DFT results

formula & case & theory & remark & result \\
\hline
amorphous In-Ga oxide (In:Ga = 2:1) & O atom (bonded to 1 In and 2 Ga at 1.83 to 2.31 Å), defect-free, quenched sample 4 & r²SCAN & such values missed their lab check; a learned potential made the glass & ¹⁷O quadrupole coupling C_Q (eQV_zz/h) 5.15 MHz; EFG tensor asymmetry 0.51 \\
amorphous GaZnO_x (Ga/Zn = 5/1) & O atom (bonded to 2 Ga and 1 Zn; 3.70 Å from the defect) at interstitial H (charge +1; as a hydroxyl; nearest metals Ga at 2.4 Å, Ga at 2.5 Å, Ga at 2.9 Å, Ga at 3.1 Å and Zn at 3.3 Å) & r²SCAN & such values missed their lab check; a learned potential made the glass & ¹⁷O quadrupole coupling C_Q (eQV_zz/h) 4.80 MHz; EFG tensor asymmetry 0.80 \\
amorphous phase of In-Ga-Zn-O with 3:2:1 cation stoichiometry & O atom (bonded to 1 In and 2 Ga; 2.72 Å from the defect) at an O vacancy holding one H (charge -1; as H on metal; the missing O was bonded to 2 In and 1 Ga; nearest metals In at 1.9 Å, In at 2.1 Å, Ga at 2.4 Å, Ga at 3.3 Å and Ga at 3.4 Å) & r²SCAN & such values missed their lab check; a learned potential made the glass; it may ionize in a larger cell; metals trap two of the electrons, and in HSE06 such forms are almost never as stable as charge +1 & ¹⁷O quadrupole coupling C_Q (eQV_zz/h) 5.39 MHz; EFG tensor asymmetry 0.41 \\
amorphous InZnO_x (In/Zn = 2/1) & O atom (bonded to 2 In and 2 Zn; 2.76 Å from the defect) at interstitial H (charge -1; as H on metal; nearest metals Zn at 1.7 Å, In at 2.0 Å, Zn at 2.5 Å, In at 3.1 Å and In at 3.3 Å) & r²SCAN & such values missed their lab check; a learned potential made the glass; usually not the lowest form at this charge; includes a lasting rearrangement of the glass & ¹⁷O quadrupole coupling C_Q (eQV_zz/h) -2.07 MHz; EFG tensor asymmetry 0.71 \\
amorphous In-Ga-Zn oxide (In:Ga:Zn = 2:3:1) & O atom (bonded to 2 In and 1 Ga; 2.67 Å from the defect) at an O vacancy holding two H (charge 0; as two H on metals; the missing O was bonded to 1 In and 2 Ga; nearest metals In at 1.9 Å, Ga at 2.0 Å, Ga at 2.5 Å, Ga at 3.2 Å and Ga at 3.6 Å) & LAK on r2SCAN geometries & such values missed their lab check; a learned potential made the glass; includes a lasting rearrangement of the glass & ¹⁷O quadrupole coupling C_Q (eQV_zz/h) 4.12 MHz \\
amorphous In-Ga oxide (In:Ga = 1:5) & O atom (bonded to 1 In and 3 Ga; 2.82 Å from the defect) at an O vacancy holding one H (charge +1; as H on metal; the missing O was bonded to 3 Ga; nearest metals Ga at 2.0 Å, Ga at 2.1 Å, Ga at 2.2 Å, In at 3.5 Å and In at 3.7 Å) & HSE06 on r2SCAN geometries & such values missed their lab check; a learned potential made the glass; the sign means little, as η is near 1 & ¹⁷O quadrupole coupling C_Q (eQV_zz/h) -2.63 MHz \\
amorphous InZnO_x (In/Zn = 1/2) & O atom (bonded to 2 In and 2 Zn at 1.94 to 2.20 Å), defect-free quenched configuration #6 & HSE06 on r2SCAN geometries & such values missed their lab check; a learned potential made the glass & ¹⁷O quadrupole coupling C_Q (eQV_zz/h) -2.18 MHz \\
amorphous InGaO_x (In/Ga = 1/2) & O atom (bonded to 1 In and 2 Ga; 3.72 Å from the defect) at interstitial H (charge -1; as a hydroxyl; nearest metals Ga at 2.5 Å, In at 2.7 Å, Ga at 2.8 Å, Ga at 3.0 Å and In at 3.1 Å) & LAK on r2SCAN geometries & such values missed their lab check; a learned potential made the glass; metals trap two of the electrons, and in HSE06 such forms are almost never as stable as charge +1 & ¹⁷O quadrupole coupling C_Q (eQV_zz/h) 5.26 MHz \\
amorphous Ga-Zn oxide (Ga:Zn = 2:1) & O atom (bonded to 2 Ga and 1 Zn; 2.87 Å from the defect) at an O vacancy holding one H (charge +1; as H on metal; the missing O was bonded to 2 Ga and 1 Zn; nearest metals Ga at 1.7 Å, Zn at 2.0 Å, Ga at 2.5 Å, Zn at 2.9 Å and Ga at 3.1 Å) & LAK on r2SCAN geometries & such values missed their lab check; a learned potential made the glass; includes a lasting rearrangement of the glass & ¹⁷O quadrupole coupling C_Q (eQV_zz/h) 4.33 MHz \\